Calculated properties

rev-vdW-DF2 gives an ordered monolayer of the phosphonic acid C8H19O3P (R-PO(OH)2 → RPO3H* + H*, R = octyl, H* on a surface anion) on pristine (001) facet of monoclinic-phase ZrO<sub>2</sub> (areal density 3.73 nm⁻², 1-molecule supercell) (remark: this kind of calculation missed its lab check; such tilts were far too large) a tilt of the tails from the surface normal of 47 degrees. rev-vdW-DF2 predicts that an ordered monolayer of the thiol C7H8S (R-SH → RS* + H*, R = benzyl, H* on a surface anion) on clean (10-10) facet of GaN (areal density 3.04 nm⁻², 1-molecule supercell) (remark: this kind of calculation missed its lab check; such tilts were far too large) has a tilt of the tails from the surface normal of 54 degrees. rev-vdW-DF2 gives an ordered monolayer of the phosphonic acid C10H6F17O3P (R-PO(OH)2 → RPO3H* + ½ H2, R = 1H,1H,2H,2H-perfluorodecyl) on bare Al(111) (3.63 molecules per nm², 1 per cell) (remark: this kind of calculation missed its lab check; such tilts were far too large) a tilt of the tails from the surface normal of 33 degrees. rev-vdW-DF2 predicts that an ordered monolayer of the amine C10H6F17N (R-NH2 → RNH2*, R = 1H,1H,2H,2H-perfluorodecyl) on bare Re(0001) substrate (areal density 3.05 nm⁻², 1-molecule supercell) (remark: this kind of calculation missed its lab check; such tilts were far too large) has a tilt of the tails from the surface normal of 43 degrees. rev-vdW-DF2 predicts that an ordered monolayer of the thiol C6H6S (R-SH → RS* + ½ H2, R = phenyl) on bare Ti(0001) (3.37 molecules per nm², 1 per cell) (remark: this kind of calculation missed its lab check; r2SCAN+rVV10's magnetism here may be an artefact; such tilts were far too large; a ring has leant over, and binds through its carbons; without spin, though the layer may be magnetic) has a tilt of the tails from the surface normal of 67 degrees. rev-vdW-DF2 gives an ordered monolayer of the thiol C6HF5S (R-SH → RS* + ½ H2, R = pentafluorophenyl) on bare Ru(0001) substrate (areal density 2.65 nm⁻², 1-molecule supercell) (remark: this kind of calculation missed its lab check; such tilts were far too large; a ring has leant over, and binds through its carbons) a tilt of the tails from the surface normal of 66 degrees. rev-vdW-DF2 gives an ordered monolayer of the phosphonic acid C8H19O3P (R-PO(OH)2 → RPO3H* + H*, R = octyl, H* on a surface anion) on bare α-Al2O3(1-102) (4.11 molecules per nm², 1 per cell) (remark: this kind of calculation missed its lab check; such tilts were far too large) a tilt of the tails from the surface normal of 45 degrees.